{"formula": "monoclinic HfO2 (-111) surface after fluorination (18.3 × 10¹⁴ F atoms/cm²)", "case": "surface Hf atom (bonded to 4 F and 4 O; 2.3 Å below the adsorbate-free surface's top heavy atom) beside intact adsorbed MeOH, at a coverage of 0.76/nm²", "xc": "r2SCAN ΔSCF on r2SCAN+rVV10 geometries", "remark": "its lab check passed, but had no case like this; the surface is metastable, as it has a lower form; a bond of the surface opens; less sure for a transition metal in a compound", "core-level Hf 4f7/2 binding-energy shift (relative to the substrate's own line) [eV]": 1.08, "initial-state part of the Hf 4f7/2 shift (relative to the substrate's own line) [eV]": 0.77, "final-state (screening) part of the Hf 4f7/2 shift (relative to the substrate's own line) [eV]": 0.31}
{"formula": "(101)-oriented α-cristobalite SiO2 with a single-silanol surface concentration of 4.9 × 10¹⁴ cm⁻²", "case": "Hf atom (bonded to 4 O, and to 2 O of the surface) of intact adsorbed Hf(OMe)4, at a coverage of 0.61/nm²", "xc": "PBEsol ΔSCF on r2SCAN+rVV10 geometries", "remark": "not checked against measurements; less sure for a transition metal in a compound", "core-level Hf 4f7/2 binding-energy shift (relative to Hf bonded to 4 O in gaseous Hf(OMe)4) [eV]": 0.14}
{"formula": "hydrogen-passivated Si(100)-2×1 surface with a single H on every dimer atom", "case": "Hf atom (in C9H17HfN2; bonded to 2 N and 5 C, and to Si of the surface) of the adsorbed product of the step Si-H* + HfCp(NMe2)3 → Si-Hf(C5H5)(NMe2)2* + HNMe2, at a coverage of 0.85/nm²", "xc": "PBEsol ΔSCF on r2SCAN+rVV10 geometries", "remark": "not checked against measurements; the product may have lower forms; less sure for a transition metal in a compound", "core-level Hf 4f7/2 binding-energy shift (relative to Hf bonded to 3 N and 5 C in gaseous HfCp(NMe2)3) [eV]": -0.07}
{"formula": "(2×1)-reconstructed Si0.5Ge0.5(100) with each dimer atom capped by a single H", "case": "Hf atom (in C9H24HfN3; bonded to 3 N, and to Si of the surface) of the adsorbed product of the step Si-H* + Hf(NEtMe)4 → Si-Hf(NEtMe)3* + HNEtMe, at a coverage of 0.82/nm²", "xc": "PBEsol ΔSCF on r2SCAN+rVV10 geometries", "remark": "not checked against measurements; one random arrangement of the alloy; the product may have lower forms; less sure for a transition metal in a compound", "core-level Hf 4f7/2 binding-energy shift (relative to Hf bonded to 4 N in gaseous Hf(NEtMe)4) [eV]": -0.11}
{"formula": "β-Si3N4(0001) with 6.0 NH2 and 6.0 NH per nm²", "case": "Hf atom (in C12H27HfO3; bonded to 3 O, and to 2 N of the surface) of the adsorbed product of the step N-H* + Hf(OtBu)4 → N-Hf(OtBu)3* + tBuOH, coverage 0.67 per nm²", "xc": "PBEsol ΔSCF on r2SCAN+rVV10 geometries", "remark": "not checked against measurements; the product may have lower forms; less sure for a transition metal in a compound", "core-level Hf 4f7/2 binding-energy shift (relative to Hf bonded to 4 O in gaseous Hf(OtBu)4) [eV]": -1.08}